Calculations on a vacancy on the N sublattice adjacent to a Fe dopant on a Ga site in GaN (charge +2, spin 2, about Cs symmetry, nucleus: Ga with 3 N at 1.87 to 1.88 Å, 3.66 Å from the atom with the most spin) with HSE (remark: the isotropic part lacks core polarization) yield a ⁶⁹Ga principal hyperfine coupling constant (smallest in magnitude) of 2.25 MHz, an intermediate-magnitude principal value of the ⁶⁹Ga hyperfine tensor of 5.12 MHz and a largest-magnitude principal value of the ⁶⁹Ga hyperfine tensor of 5.52 MHz.